When Sr3Ga(BO3)3 (R-3, No. 148) is calculated with r2SCAN meta-GGA, the net magnetic moment is 0.00 μB per atom.